DFT-LDA predicts that Zn_Li in hexagonal LiBaSb [#194] (site fraction 1/8) (remark: doubtful) has a substitutional energy of 1.38 eV.
HSE06 hybrid DFT predicts that Ga substituting for Cu in Cu2ZnSiS4 [Pmn21] (1 in 8) has a substitutional energy of 1.75 eV.
r2SCAN meta-GGA predicts that Co_Ag in beta-AgAlO₂ (site fraction 1/8) has a substitutional energy of 0.37 eV.
HSE06 hybrid DFT gives Se_P (site 1 of 4) in monoclinic Ga₂PAs [#6] (site fraction 1/8) (remark: doubtful: it includes the strain energy of another functional's geometry) a substitutional energy of 0.89 eV.
SOGGA gives Se_S in hexagonal CsYbS₂ [#194] (site fraction 1/16) (remark: doubtful: it includes the strain energy of another functional's geometry) a substitutional energy of 0.40 eV.
DFT (PBEsol) predicts that Sc substituting for Hf in HfMnAu4 [P4/mmm] (1 in 4) has a substitutional energy of -0.81 eV.
HSE06 hybrid DFT predicts that Sb_Ge in tetragonal CaAu₂Ge₂ [#139] (site fraction 1/10) has a substitutional energy of -0.05 eV.
DFT (PBEsol) predicts that substitutional vanadium on the titanium site (5-fold site) in hexagonal Ti₅P₃ [#193] (site fraction 1/20) has a substitutional energy of 0.78 eV.
r2SCAN meta-GGA predicts that Bi_Ti in L12 TiAl₃ [#221] (site fraction 1/8) has a substitutional energy of 4.73 eV.
BEEF-vdW gives Ge_Ga in tetragonal TiCoPdGa [#119] (site fraction 1/8) (remark: doubtful: it includes the strain energy of another functional's geometry) a substitutional energy of 0.33 eV.
r2SCAN meta-GGA predicts that Mn_Sn in hexagonal La₅Sn₃O [#193] (site fraction 1/12) (remark: doubtful: it includes the strain energy of another functional's geometry) has a substitutional energy of 2.87 eV.
SOGGA gives N_C in trigonal Mo₂PtC [#164] (site fraction 1/9) (remark: doubtful: it includes the strain energy of another functional's geometry) a substitutional energy of -0.62 eV.
DFT (PBEsol) gives N_O (next to 4 Eu) in Eu₂Sn₂O₇ pyrochlore (site fraction 1/28) a substitutional energy of 4.64 eV.
SevenNet-l3i5 (machine-learned potential) predicts that Zn substituting for Ag in PtPd9Ag2 [P4/mmm] (1 in 4) has a substitutional energy of -1.29 eV.
r2SCAN+SOC predicts that Hf substituting for La in La2Cu2O5 [P42/m] (1 in 8) (remark: doubtful: it includes the strain energy of another functional's geometry) has a substitutional energy of 0.01 eV.
mBEEF gives Cd_In in trigonal Mg₆PtIn₂ [#157] (site fraction 1/12) (remark: doubtful: it includes the strain energy of another functional's geometry) a substitutional energy of 0.12 eV.
r2SCAN+SOC predicts that Cd_Ga in tetragonal Pt₄GaSn [#123] (site fraction 1/4) (remark: doubtful: it includes the strain energy of another functional's geometry) has a substitutional energy of 1.96 eV.
SevenNet-l3i5 (machine-learned potential) predicts that Zn substituting for Cu in Cu2NiAsS4 [I-42m] (1 in 8) has a substitutional energy of -0.73 eV.
vdW-DF-C09 predicts that In_Al in tetragonal Pd₂CuAl₄ [#123] (site fraction 1/16) (remark: doubtful: it includes the strain energy of another functional's geometry) has a substitutional energy of 0.80 eV.
HSE06 hybrid DFT gives Al_Cd (site 2 of 3) in monoclinic Cd₃ZnSe₂Te₂ [#6] (site fraction 1/12) a substitutional energy of 1.12 eV.
DFT (PBEsol) gives Ga substituting for Ge (6-fold site) in Al6Ge5 [R-3c] (1 in 30) (remark: doubtful) a substitutional energy of 0.32 eV.
HSE06 hybrid DFT gives substitutional vanadium on the ruthenium site in pyrite-type RuO₂ (site fraction 1/8) a substitutional energy of -3.51 eV.
HSE06 hybrid DFT predicts that Te_As (next to 3 Al and 1 In) in orthorhombic In₄Al₃As₇ [#44] (site fraction 1/14) (remark: doubtful) has a substitutional energy of 1.16 eV.
HSE06 hybrid DFT gives Cd_Au (site 1 of 2) in orthorhombic La₂Au₃Ag [#69] (site fraction 1/18) (remark: doubtful) a substitutional energy of 0.40 eV.
TM gives Ga_Sn in rhombohedral CaBi₂SnO₆ [#146] (site fraction 1/4) (remark: doubtful: it includes the strain energy of another functional's geometry) a substitutional energy of 1.44 eV.
r2SCAN+SOC gives Ag substituting for Au (next to 6 Al and 4 Au) in Au3Al2 [Pnma] (1 in 24) (remark: doubtful: it includes the strain energy of another functional's geometry) a substitutional energy of 0.81 eV.
SevenNet-l3i5 (machine-learned potential) predicts that Sn substituting for Al in V3Al [Pm-3n] (1 in 8) has a substitutional energy of 0.07 eV.
r2SCAN meta-GGA predicts that Re_Mo in cubic MoNi₅ [#216] (site fraction 1/4) has a substitutional energy of 0.80 eV.
PET-OMat-S (machine-learned potential) gives In substituting for Zn in Ta4ZnC2P [P-6m2] (1 in 4) a substitutional energy of -0.20 eV.
r2SCAN+rVV10 gives As_S (next to 3 Pt) in trigonal Sn₂PtS₂Se₄ [#156] (site fraction 1/8) a substitutional energy of 0.68 eV.
SevenNet-l3i5 (machine-learned potential) gives Cl_N (site 3 of 3) in trigonal TaNbCN [#156] (site fraction 1/12) a substitutional energy of 2.46 eV.
SevenNet-l3i5 (machine-learned potential) predicts that Zr_Ti (site 2 of 2) in rhombohedral Ti₄TaV₃C₄ [#160] (site fraction 1/8) has a substitutional energy of 0.28 eV.